GeSi$_5$ (space group P2$_1$/m)
functional: DFT (PBEsol)
atomic volume: 21 Å3/atom